Within r²SCAN+U, copper metaborate [P-1] is found to have an incompressibility of 168 GPa. RbNbO3 [R-3c] was studied in r2SCAN meta-GGA, where its incompressibility equals 74 GPa. KCoPO4·H2O [Pc] was studied in r²SCAN+U, where its incompressibility equals 53 GPa. CoMnF6 [P2/c] was studied in r²SCAN+U, where its incompressibility equals 30 GPa. Within r2SCAN meta-GGA, Sr2Fe3RuSi4 [P1] is found to have an incompressibility of 81 GPa. Within r2SCAN meta-GGA, AlB3N4 [P-43m] is found to have an incompressibility of 321 GPa. Sc2MoFe3 [R-3m] was studied in r2SCAN meta-GGA, where its incompressibility equals 125 GPa. Within DFT (PBEsol), V5Mn4C2 [I4/mmm] is found to have an incompressibility of 267 GPa.